DFT results

- Co31Pt9Cu6Ge2 [Cm]: r2SCAN volume 11.9 Å³ per atom
- LiSn2Te3 [P-3m1]: r2SCAN+rVV10 density 6.05 g/cm³, energy above competing phases 14 meV/atom, cohesive energy 3.15 eV/atom, states at Fermi level 0.42 per eV per atom